{"compound": "InGaZnO4 in a low-density amorphous state at 4.75 g/cm³", "system": "O atom (bonded to 2 Ga and 1 Zn at 1.83 to 1.99 Å) (the lower in coupling of 2 such), undefected host, quenched structure no. 4", "method": "r2SCAN", "remark": "such values missed their lab check; a learned potential made the glass; the sign means little, as η is near 1", "¹⁷O NMR quadrupolar coupling parameter C_Q [MHz]": 4.11, "electric field gradient asymmetry parameter": 0.98}
{"compound": "fluorinated (-111)-oriented surface of monoclinic-phase HfO2 with fluorine at 18.3 atoms per square nanometre", "system": "recoil ejection of O from the surface, kick 25° from the outward normal at a random open azimuth to the O atom, which has 3 O-Hf bonds to the surface and lies 1.84 Å below the highest atom, 1.31 nm² cell at 0 K", "method": "PBEsol on r²SCAN geometries", "remark": "not checked against measurements", "unrelaxed removal energy of neutral O (all atoms fixed) [eV]": 10.17}
{"compound": "third transition state in the aqueous cleavage of the Si-O bond of Si(CH3)(OH)2-OSiH3 (a cluster model of a low-k organosilicate) by HF", "system": "3 further explicit waters, etchant at 1 mol/L, associative path; at this point: Si-O breaks", "method": "ωB97M-V/SMD//B3LYP-D4", "Wiberg bond index (WBI) for the Si-O bond to the departing group": 0.17, "IAO charge on the central Si atom [e]": 1.86, "IAO charge q(O) of the leaving atom [e]": -0.88}
{"compound": "indium gallium oxide (amorphous, 3 In per 1 Ga)", "system": "O atom (bonded to 1 In and 2 Ga; 2.94 Å from the defect) at interstitial H (charge -1; as a hydroxyl; nearest metals Ga at 2.4 Å, Ga at 2.5 Å, In at 2.7 Å, Ga at 2.8 Å and In at 3.0 Å)", "method": "HSE06 on r²SCAN geometries", "remark": "such values missed their lab check; a learned potential made the glass; it may ionize in a larger cell; metals trap two of the electrons, and in HSE06 such forms are almost never as stable as charge +1; includes a lasting rearrangement of the glass", "¹⁷O NMR quadrupolar coupling parameter C_Q [MHz]": 5.36}
{"compound": "first transition state in the aqueous cleavage of the Ge-Ge bond of GeH2F-GeH3 (a cluster model of germanium) by HF", "system": "3 further explicit waters, etchant at 1 mol/L, associative path; at this point: Ge-F forms and 2 H transfers", "method": "ωB97M-V/SMD//B3LYP-D4", "Ge-Ge WBO (bond to leaving group)": 0.97, "IAO charge on the central Ge atom [e]": 0.74, "IAO charge q(Ge) of the leaving atom [e]": 0.25, "Wiberg index for the partially formed Ge-F bond": 0.31}
{"compound": "HCl on a Si(100)-(2×1) slab whose dimers each hold one OH and one H, with all OH on the same side of the row", "system": "not dissociated, surface concentration 0.85E14 cm-2", "method": "r²SCAN+rVV10", "shortest Cl-H···O hydrogen bond length, from adsorbate H to acceptor O [Å]": 1.54, "largest change in Cl-H bond length on adsorption [Å]": 0.078}
{"compound": "a-SiOC with 9% C and no H, with a single In interstitial", "system": "q = +1, mean over supercells", "method": "PBEsol on r²SCAN geometries", "remark": "not checked against measurements; the glass is a bond-switching model; a lower path may be missing", "Em (10 Å, from lowest-energy site) [eV]": 1.27}
{"compound": "InN", "space_group": "P63mc", "system": "Be solute atom at an In lattice site near the I1 SF on (0001), net charge -1 e", "method": "r2SCAN", "beryllium Bader net charge at the nearest site to the fault plane [e]": 1.74, "d_min(Be–X) at the site nearest the fault plane, X = any neighboring atom [Å]": 1.87, "beryllium Bader net charge away from the fault (bulk-like site) [e]": 1.74, "shortest interatomic distance to Be at a site far from the fault [Å]": 1.857}
{"compound": "amorphous In-Zn oxide (In:Zn = 5:1)", "system": "In atom (bonded to 4 O and 1 H; to 5 O without the defect; 2.16 Å from the defect) at an O vacancy holding one H (charge +1; as H on metal; the missing O was bonded to 3 In; nearest metals In at 2.1 Å, In at 2.3 Å, In at 2.5 Å, In at 3.1 Å and In at 3.2 Å)", "method": "LAK on r²SCAN geometries", "remark": "such values missed their lab check, which had only other elements; a learned potential made the glass", "¹¹⁵In quadrupolar coupling constant C_Q [MHz]": 439}
{"compound": "decomposition of surface-bound CHCHCCHO to surface-bound CHCHCCO and hydrogen adatom on Cu(111)", "method": "rev-vdW-DF2", "breaking C-H bond distance at the TS [Å]": 1.59, "rigid-slab imaginary frequency at the first-order saddle point, given as a positive number [1/cm]": 776, "net adsorbate charge at the transition state from Bader analysis [e]": -0.97, "ZPE correction to the forward barrier [eV]": -0.18}
{"compound": "β-Ga2O3", "space_group": "C2/m", "system": "substitutional yttrium impurity at the gallium site (Y_Ga), octahedral Ga site, neutral charge state, directionally averaged", "method": "PBEsol (partly with r²SCAN force constants) + T-matrix and Boltzmann transport", "remark": "the same calculation in r2SCAN missed its lab check", "defect concentration for a 10% reduction in lattice thermal conductivity at 300 K [per cm³]": 4e+19, "defect concentration for a 50% reduction in lattice thermal conductivity at 300 K [per cm³]": 9.1e+20}
{"compound": "amorphous In-Ga-Zn oxide (In:Ga:Zn = 3:1:2)", "system": "H atom (neighbours In at 1.95 Å (which has 5 O), In at 2.14 Å (5 O), In at 2.43 Å (5 O); nearest O at 2.59 and 2.69 Å) at an O vacancy holding one H (charge +1; as H on metal; the missing O was bonded to 4 In; nearest metals In at 2.1 Å, In at 2.3 Å, In at 2.3 Å, In at 2.5 Å and Ga at 3.5 Å)", "method": "r2SCAN", "remark": "such values missed their lab check, which had only other elements; a learned potential made the glass", "quadrupolar coupling C_Q(²H) [MHz]": 0.034, "electric field gradient asymmetry parameter": 0.32}
{"compound": "gaseous Cr", "system": "name: chromium atom", "method": "ωB97M-V//ωB97X-D3(BJ)", "remark": "not checked against measurements", "adiabatic electron affinity Eea [eV]": 0.56}
{"compound": "Ta(110) (clean surface)", "system": "ordered monolayer of the thiol C8H18S (R-SH → RS* + ½ H2, R = octyl)", "method": "optB88-vdW on rev-vdW-DF2 geometries", "remark": "this kind of calculation missed its lab check", "SAM packing density with the lowest energy per adsorbate (3.72 vs 4.35 vs 5.21) [molecules/nm²]": 3.72}
{"compound": "boron-doped germanium (Fd-3m) with a substitutional dopant concentration of 3.4×10²⁰ cm⁻³ (0.781 at.%)", "system": "periodically repeated neutral dopants, lattice constants fixed at the undoped r2SCAN values, no SOC, L-point conduction band edge", "method": "r2SCAN", "remark": "the same calculation in HSE06 missed its lab check", "increase in the optical gap ΔEg,opt (undoped host, rigid bands, equal hole density) [eV]": 0.421, "plasma effective mass of holes (undoped host, rigid bands, same carrier density) [m0]": 0.267, "unscreened intraband plasma energy ħω_p of the dopant-free host with the Fermi level rigidly shifted to the same hole density [eV]": 1.33}
{"compound": "MoOF(ads) on Mo(110)", "method": "rev-vdW-DF2", "ZPE change on adsorption [eV]": 0.04, "Bader charge on the adsorbate (net) [e]": -0.97, "change in work function due to adsorption of one adsorbate per 1.12 nm² [eV]": 0.30, "highest adsorbate normal-mode frequency (harmonic approximation) [1/cm]": 624}
{"compound": "wurtzite AlN", "space_group": "P63mc", "system": "Ti on Al's site, in its lowest form at each charge", "method": "r2SCAN", "remark": "not checked against measurements", "E(+/0) - E_VBM [eV]": 3.23, "pressure coefficient of the (+1/0) transition level relative to the valence band maximum [meV/GPa]": 11, "linear pressure coefficient of E_CBM − ε(+1/0) [meV/GPa]": 31}
{"compound": "reaction Ti(N(CH3)2)* → Ti(CH3NCH2)* + H* on Si/Ti-terminated Ti5Si3(0001)", "method": "r²SCAN+rVV10//rev-vdW-DF2", "remark": "the same calculation in rev-vdW-DF2 missed its lab check; run without spin, with rev-vdW-DF2's change with spin added; the program warned about an electronic state", "reaction barrier measured from the adsorbed reactant [eV]": 0.02}
{"compound": "RuAl", "space_group": "Pm-3m", "system": "interstitial aluminum (Al_i), with one Ru atom displaced off-site", "method": "LAK + defect scattering theory", "remark": "not checked against measurements; may not be converged with the cell's size; less reliable, as a host atom has left its site; may depend on the cell's size", "residual resistivity per atomic percent in the dilute limit [μΩ cm per at.%]": 22.1}
{"compound": "amorphous Si3N4 surface bearing 4.3 fluorine atoms and 4.3 NH groups per square nanometer", "system": "etch step (*N)2SiF2 + HF(g) → (*N)SiF3 + *NH (HF breaking the Si-N back bond; once the site has reacted with 1 HF), at the silicon atom that originally has 1.58 and 1.58 Å Si-F bonds and 1.72 and 1.74 Å Si-N bonds, losing the 1.72 Å bond, 1.16 nm² per cell", "method": "r²SCAN+rVV10", "remark": "one patch of a glass that a learned potential made; one site of one small amorphous model; the surface is metastable, as it has a lower form", "Si-F distance at the transition state (a bond that the reaction forms) [Å]": 2.01, "N-H distance at the transition state (a bond that the reaction forms) [Å]": 1.26, "fluorine–hydrogen separation in the transition state for the bond that breaks [Å]": 1.18, "silicon–nitrogen separation in the transition state for the bond that breaks [Å]": 1.86, "transition-state imaginary frequency ν‡ (lower limit) [1/cm]": 735}
{"compound": "gaseous Sn(Me)3(OH) in the saturated vapor over solid Sn(Me)3(OH)", "system": "chain structure, space group P21, an ordered model of a disordered crystal", "method": "r²SCAN+rVV10//rev-vdW-DF2", "remark": "the same calculation in rev-vdW-DF2 missed its lab check on differences between like compounds; melting and decomposition are ignored", "molar fraction at a saturation vapour pressure of 1 Torr": 1}
{"compound": "the reaction CCCCC* → CCCC* + C* on Si-terminated NiSi2(111)", "method": "optB88-vdW//rev-vdW-DF2", "remark": "the same calculation in rev-vdW-DF2 missed its lab check; the surface itself rearranges", "reaction barrier measured from the adsorbed reactant [eV]": 1.75}
{"compound": "decomposition of surface-bound CHCHO to surface-bound C2H2 and oxygen adatom on Rh(211)", "method": "RPBE//rev-vdW-DF2", "remark": "not checked against measurements", "ΔE_rxn (species adsorbed separately) [eV]": -0.24}
{"compound": "gallium zinc oxide (amorphous, 1 Ga per 5 Zn)", "system": "O atom (bonded to 1 Ga and 3 Zn; 3.76 Å from the defect) at interstitial H (charge -1; as a hydroxyl; nearest metals Zn at 2.5 Å, Zn at 2.5 Å, Zn at 2.6 Å, Zn at 2.6 Å and Zn at 3.1 Å)", "method": "HSE06 on r²SCAN geometries", "remark": "such values missed their lab check; a learned potential made the glass; metals trap two of the electrons, and in HSE06 such forms are almost never as stable as charge +1; includes a lasting rearrangement of the glass", "¹⁷O NMR quadrupolar coupling parameter C_Q [MHz]": 1.79}
{"compound": "loss of one H atom from adsorbed SiH2F to the surface, forming SiHF* and H*, on Si-terminated TiSi2 (C54) (111)", "method": "harmonic transition-state theory on RPBE//rev-vdW-DF2", "log10 of the forward rate coefficient in s⁻¹ at 200 °C": 11.5, "log10 of the forward rate coefficient in s⁻¹ at 300 °C": 11.8, "log10 of the forward rate coefficient in s⁻¹ at 400 °C": 12.0, "300 °C reverse rate constant per site at unit coverages, log10(k/s⁻¹)": 8.5}
{"compound": "hexagonal BaZrSe3", "space_group": "P63/mmc", "system": "r2SCAN structure", "method": "r²SCAN with spin–orbit coupling + Boltzmann transport with a constant mean free path", "remark": "the same calculation in r2SCAN missed its lab check; without dispersion, so weakly bound layers or chains may lie too far apart; its Fermi surface is small, so slight doping could change this greatly; it has a gap, or nearly one, in some functional, so may be no metal; the mean Hall coefficient's sign depends on the scattering that is assumed; may not be converged", "ordinary RH at 295 K (H ∥ a, low-field limit, negative if electron-like) [×10⁻¹⁰ m³/C]": -910, "ordinary Hall coefficient R0 in the low-field limit (T = 295 K, H ∥ c, negative for electrons) [×10⁻¹⁰ m³/C]": 1040, "ordinary Hall coefficient R0 in the weak-field limit at 295 K, averaged over directions (negative for electron-like carriers) [×10⁻¹⁰ m³/C]": -262}
{"compound": "gaseous WCl5(NHMe2)", "system": "name: pentachloro(dimethylamine)tungsten", "method": "ωB97X-D3(BJ)", "Hirshfeld charge of the tungsten atom [e]": 0.48, "lowest Cl Hirshfeld atomic charge [e]": -0.19, "most positive chlorine Hirshfeld atomic charge [e]": -0.09, "Hirshfeld charge on the dimethylamine ligand [e]": 0.24, "net Hirshfeld spin population at the W site": 0.76, "lowest Hirshfeld spin population on a single Cl atom": -0.01}
{"compound": "Mg–W pair (neutral atoms, isolated)", "system": "spin-polarized (unrestricted), lowest state found", "method": "scalar-relativistic Hartree-Fock", "remark": "unlike r2SCAN's", "number of spin-up minus spin-down electrons with the atoms 1 Å apart": 4, "number of spin-up minus spin-down electrons with the atoms 1.1 Å apart": 4, "number of spin-up minus spin-down electrons with the atoms 1.2 Å apart": 4, "number of spin-up minus spin-down electrons with the atoms 1.3 Å apart": 4, "number of spin-up minus spin-down electrons with the atoms 1.5 Å apart": 6, "number of spin-up minus spin-down electrons with the atoms 1.6 Å apart": 6}
{"compound": "gas-phase reaction RuOF → RuO + F", "method": "r²SCAN+rVV10//PBE0-D3(BJ)", "remark": "not checked against measurements; a ground state's spin is unsure; spin-orbit coupling is treated only roughly", "heat of reaction, ΔH, at 298 K [kJ mol⁻¹]": 443.1}
{"compound": "CHCHCC adsorbed on the Al/Ir termination of IrAl(110)", "method": "rev-vdW-DF2", "smallest bond length between C of the adsorbate and Ir of the surface [Å]": 1.95, "smallest bond length between C of the adsorbate and Al of the surface [Å]": 2.18, "longest intra-adsorbate C-C bond length [Å]": 1.44, "internal C-H bond length of the adsorbate [Å]": 1.10}
{"compound": "C DB with three Si nearest neighbours near the interface of SiO2/4H-SiC, polar faces", "system": "0.8 Å into the 4H-SiC from interface 2, the C face, (000-1), of 4H-SiC against SiO2, total charge 0, reaction: C• + HF → C-F + H", "method": "LC-ωPBE", "remark": "one path at one site in one model; not checked against measurements", "energy of the reaction-path starting point relative to the neutral dangling bond and HF at infinite separation [eV]": 0.27, "ΔETS vs. DB⁰ + HF(g) [eV]": 3.34, "formation energy of the final state from the neutral dangling bond and gas-phase HF [eV]": 2.15, "reaction energy from isolated reactants to isolated products [eV]": 2.08}
{"compound": "OH-terminated amorphous SiO2 (4.1 OH nm⁻²)", "system": "reaction O-[C4H12NSi]* + Ta(NMe2)5 → O-Ta(NMe2)4* + [C4H12NSi]NMe2 (Ta(NMe2)5 = pentakis(dimethylamido)tantalum) at a full inhibitor layer of bis(dimethylamino)dimethylsilane (bound by SiMe2(NMe2)2 + H* → SiC4H12N* + C2H7N; 2.1 per nm²), 1.45 nm² surface unit cell", "method": "r²SCAN+rVV10", "remark": "an unconfirmed saddle; one patch of a glass that a learned potential made; the slab has a lower form", "transition-state Si–N distance (reacting atoms) [Å]": 2.60, "transition-state Ta–O distance (reacting atoms) [Å]": 3.68, "transition-state Si–O distance (reacting atoms) [Å]": 1.85, "transition-state Ta–N distance (reacting atoms) [Å]": 2.23}